Compound & Space group & System & Functional & Remark & Relative energy E_rel (reference: P4/mmm structure) [meV per atom] \\
\hline
MgZnO2 & R-3m & - & rSCAN & doubtful: it includes the strain energy of another functional's geometry & 3.87 \\
Sr2HfMnO6 & P4/mmm, No. 123 & relaxed from Pmmm & PET-OMat-S (machine-learned potential) & - & -0.15 \\
CdCoO3 & P4/mmm, No. 123 & initialized in the P4/mbm phase & PW91 & doubtful: it includes the strain energy of another functional's geometry & 1.25 \\
MoCo & R-3m, No. 166 & - & LDA & not the ground state; doubtful: it includes the strain energy of another functional's geometry & 107.6 \\
ordered Hf0.5Ti0.5O2 & Cmmm, No. 65 & - & PW91 & doubtful: it includes the strain energy of another functional's geometry & -170.6 \\
NiPt & Pm-3m & - & MACE-MPA-0 (machine-learned potential) & - & 86.90 \\
RuPd & Pm-3m, No. 221 & - & LDA & doubtful: it includes the strain energy of another functional's geometry & 261.0 \\
NiCu & P-6m2, No. 187 & - & SevenNet-l3i5 (machine-learned potential) & - & -9.82 \\
AgScSe2 & I41/amd & - & MACE-MPA-0 (machine-learned potential) & - & -83.90 \\
ThCr2Si2-type BaPd2As2 & - & initialized in the I4/mmm phase & MS2 & doubtful: it includes the strain energy of another functional's geometry & 14.61 \\
ordered Ba0.5Ca0.5ZrO3 & Cmmm, No. 65 & - & PBEsol & doubtful: it includes the strain energy of another functional's geometry & -17.18 \\
ScPb2TaO6 & P4/mmm & started as Pmmm & WC & - & 0.00 \\